{"formula": "clean TiN(100) surface", "case": "full inhibitor layer of iodoethane (bound by EtI → C2H5* + I*), 1.78 nm² surface unit cell, packing density 1.7 molecules/nm²", "xc": "r2SCAN+rVV10", "remark": "this method missed its lab check on layers' densities and losses; its electronic state is in doubt", "average reaction energy per molecule [eV]": -2.14}
{"formula": "amorphous SiO2 with 4.1 OH/nm²", "case": "reaction C4H7O2* + H2O → nPrCOOH + OH* at a full inhibitor layer of butanoic acid (bound by nPrCOOH + OH* → C4H7O2* + H2O; 3.4 per nm²), 1.45 nm² supercell", "xc": "r2SCAN+rVV10", "remark": "one patch of a glass that a learned potential made; the slab has a lower form", "final-state (FS) bond length of the new O–Si bond [angstrom]": 1.62}
{"formula": "(-111) facet of monoclinic HfO2 bearing 2.3 terminal and 2.3 bridging hydroxyl (OH) groups per square nanometer", "case": "tricarbonyl(trimethylenemethane)ruthenium adsorbed, 1.31 nm² supercell", "xc": "r2SCAN+rVV10", "remark": "not checked against measurements", "non-dissociative adsorption energy (negative if bound) [eV]": -0.96}
{"formula": "bare W(110) surface", "case": "reaction [C4H10Si]H* + HfCl4 → [C4H10Si]HfCl3* + HCl at a full inhibitor layer of butylsilane (bound by SiH3(nBu) → SiC4H11* + ½ H2; 4.7 per nm²), less one molecule per cell,, 10 Pa gas pressure, 1.48 nm² cell", "xc": "transition-state theory on r2SCAN+rVV10", "remark": "not checked against measurements; from a constrained structure, not a true saddle; the reference layer relaxed to a lower form; the top may be a constrained point on the way into the layer; with estimated vibrations", "log₁₀ of the net reaction rate per surface site (s⁻¹) at 150 °C, side reactions ignored": -0.8, "log₁₀ of the net reaction rate per surface site (s⁻¹) at 250 °C, side reactions ignored": -0.8, "log₁₀ of the net reaction rate per surface site (s⁻¹) at 350 °C, side reactions ignored": -0.9}